DFT results

Formula  Symmetry  System  Theory  Remark  Result
Y2RuAgC  P4/mmm, no. 123  Zr at the Y position (Zr(Y)), 1/12 substitution  DFT-r2SCAN  -  lattice parameter a 4.958 Å; lattice parameter c 3.873 Å; mean dopant-site bond length (CN = 2) 2.377 Å; relative change in volume per atom -1.239 %
CaPd2NiGa4  R-3m, no. 166  Pt at the Pd position (Pt(Pd)), 1/8 substitution  vdW-DF2  doubtful: it includes the strain energy of another functional's geometry  substitution energy -0.24 eV
SrGe2O5  P-1  neutral Ge vacancy (site 3 of 3), 48-atom cell, from the pure elements  r2SCAN+rVV10  -  energy of formation 9.28 eV
Sc4Sb3S  Cmmm, no. 65  -  DFT-r2SCAN  -  ΔE_f -1.34 eV/atom
Sr3RhN3  P63/m  (0001) surface, 13.1 Å film  HISS  doubtful: it includes the strain energy of another functional's geometry  specific surface energy 0.84 J/m²
BaNi4O8  R-3m, no. 166  W at the Ni position (W(Ni)) (site 1 of 2), 6.25% W-doped  r2SCAN+rVV10  doubtful: the average over energy may be far from the value at the Fermi level itself, and can even change the other way  density of states within about 0.4 eV of the Fermi energy 0.242 states/eV per atom; degree of spin polarisation around E_F 73.01 %
Zr3Co2PtAl3  P-62m, no. 189  -  DFT-PBEsol  -  C33 188.8 GPa; C44 91.92 GPa; Hill-averaged Poisson ratio 0.321; polycrystalline longitudinal elastic wave velocity v_l 5.650 km/s; aggregate shear-wave velocity V_S 2.901 km/s; Debye temperature Θ_D from the average sound velocity 383.2 K
ScAgZnAl  F-43m  (110) surface, 9.1 Å film  DFT-PBEsol  -  specific surface energy 1.31 J/m²
LuZnSn2  P4/nmm, no. 129  (1 0 0) facet, d_slab = 8.5 Å  vdW-DF2  doubtful: it includes the strain energy of another functional's geometry  specific surface energy 0.56 J/m²
ScHfGe4  Amm2, no. 38  (0 1 0) facet, d_slab = 11.4 Å  DFT-PBEsol  -  density of states within about 0.2 eV of the Fermi energy 0.479 states/eV per atom
Heusler NbCo2Al  -  -  MACE-MPA-0 (machine-learned potential)  -  volume per atom 13.0 A^3/atom
RbNaMgO2  C2/c, no. 15  -  DFT-PBEsol  without LO-TO splitting  maximum zone-center phonon frequency (no LO-TO splitting) 556 1/cm
SrAg2Te2  I4/mmm, no. 139  neutral Ag on the Sr site (Ag(Sr)), 25-atom simulation cell  DFT-HSE06  -  calculated largest eigenvalue gap in the neighborhood of the Fermi level 0.694 eV; calculated energy gap between occupied and unoccupied states 0.000 eV
Cd3HgSe3Te  P3m1, no. 156  neutral Se on the Te site (Se(Te)), 32-atom simulation cell  DFT-PBEsol  -  calculated energy gap between occupied and unoccupied states 0.000 eV
Cd4HgSeTe4  P1, no. 1  Ga at the Cd position (Ga(Cd)) (site 4 of 4), 1/12 substitution  DFT-r2SCAN  -  lattice parameter a 4.566 Å; lattice constant b 6.470 Å; lattice parameter c 12.13 Å; mean dopant-site bond length (CN = 4) 2.735 Å; relative change in volume per atom -0.073 %
Sc4Ir2Si  R-3m  -  DFT-HSE06  doubtful: it includes the strain energy of another functional's geometry  ΔE_f -0.92 eV/atom
BaAsP2  P-1, no. 2  -  DFT-PBEsol  -  volume per atom 24.8 A^3/atom
Fe2Ga2S5  P6_3/mmc, no. 194  two-dimensional (2D) nanosheet, number of layers: 2  DFT (LDA)  not the ground state  total magnetic moment per atom 0.77 Bohr magnetons per atom
In2HfO5  Cmcm, no. 63  -  MACE-MPA-0+D3(BJ) (machine-learned potential)  -  volume per atom 14.5 A^3/atom
Mg7In2  P-31m, no. 162  (10-10) facet, d_slab = 9.5 Å  DFT-PBEsol  -  workfunction 3.64 eV
Sc3Zn2Ga  P4/mmm  (110) surface, 4.7 Å film  DFT-r2SCAN  -  average nearest-neighbor distance 2.773 Å; film thickness (nucleus to nucleus) 2.717 Å; shortest interatomic contact 2.737 Å
MnIr4  I4/m, no. 87  -  DFT-PBEsol  not the ground state  aggregate shear-wave velocity V_S 3.212 km/s; Debye temperature Θ_D from the average sound velocity 444.3 K
U2N2Te  I4/mmm, no. 139  (1 0 1) facet, d_slab = 7.3 Å  PBEsol+D3(BJ)-ATM  -  calculated bandgap energy 0.00 eV
Hf3Fe2In3  P31m, no. 157  -  DFT-HSE06  -  density of states within about 0.4 eV of the Fermi energy 0.552 states/eV per atom